Q: What does DFT-r2SCAN give for P on Si's site in 4H-SiC in P63mc (4H polytype, charge +1, C3v symmetry, atom: the defect's P, with 4 C as neighbours)?
A: The largest eigenvalue of the on-site force-constant matrix (all other atoms held fixed) is 30.7 eV/Å², the on-site IFC (intermediate axis, other atoms fixed) is 30.4 eV/Å² and the lowest eigenvalue of the single-atom Hessian (all other atoms frozen) is 30.0 eV/Å².

Task: estimate the rev-vdW-DF2 result for BH₂ adsorbed on Cl-precovered Rh(111) with 7.0 Cl atoms per nm² (in-plane cell area 1.01 nm²).
Answer: minimum adsorbate–surface B–Rh distance 2.08 Å, minimum adsorbate–surface H–Rh distance 1.63 Å and longest B–H bond in the adsorbed species 1.47 Å

Q: What does DFT-r2SCAN give for an aluminum–arsenic divacancy (V(Al)–V(As)) in AlAs (aluminum arsenide) (most favourable atomic arrangement for each defect charge) (remark: not checked against measurements)?
A: The V_rel (q = 0) is 0.2 Å³, the slope of the defect formation energy versus biaxial strain in the (001) plane (tensile positive) for charge state 0 is -1 meV/%, the strain derivative of the defect formation energy for uniaxial stress along [110] (tensile strain positive), charge state 0, minimum over defect orientations is -17 meV/% and the rate of change of the formation energy with uniaxial-stress tensile strain along [110], q = 0, highest value over orientations is 16 meV/%.

Q: What does B2GP-PLYP-D3(BJ)//ωB97X-D3(BJ) give for the gas-phase dissociative electron attachment e⁻ + nHexNH2 → CH3CH2CH2CH2CH2CH2NH⁻ + H (parent molecule: hexylamine) (remark: not checked against measurements)?
A: The thermodynamic threshold (T = 0 K) is 3.50 eV.

Task: estimate the DFT-r2SCAN result for a free-standing 0.94 nm diameter [111] nanowire of W in Im-3m (12 atoms per repeat).
Answer: proportion of bulk bonds up to 3.3 Å long missing from the unrelaxed as-cut structure 29 % and share of atoms with fewer nearest neighbours than in the bulk (ideal cut) 75 %

Task: estimate the DFT-r2SCAN result for an extra La atom in organosilicate glass (SiCOH) with two methyl groups to three Si (charge +1, mean over cells) (remark: not checked against measurements; the glass is a bond-switching model; charge or spin leaves the guest in some cells; a saddle is unconfirmed; a lower path may be missing).
Answer: activation barrier for moving 10 Å from the ground-state site 3.73 eV

Q: What does ωB97M-V//ωB97X-D3(BJ) give for gaseous Ru(Me-amd)2 (name: bis(N,N'-dimethylacetamidinato)ruthenium) (remark: more diffuse functions might bind the anion more)?
A: The ruthenium 4d content of the orbital containing the added electron in the relaxed negative ion is 88 %, the carbon 2p content of the orbital containing the added electron in the relaxed negative ion is 10 % and the root-mean-square orbital radius r_rms of the excess electron (relaxed anion) is 1.5 Å.

Task: estimate the BEEF-vdW on rescaled rev-vdW-DF2 geometries result for O out-diffusion at the Al-terminated θ-CuAl₂(001) surface (4 O* per cell, areal density 5.5 nm⁻², weakest-binding O emerging from its minimum-energy site ≤ 2.15 Å deep to its minimum-energy surface site, other O* staying adsorbed) (remark: not checked against measurements).
Answer: overall classical barrier height (ZPE excluded) 0.84 eV